First-principles data

Task: estimate the GGA-PBEsol result for In3Al2PSb4 in Cm.
Answer: polycrystalline transverse sound velocity 2.239 km/s and Debye temperature derived from elastic moduli 238.8 K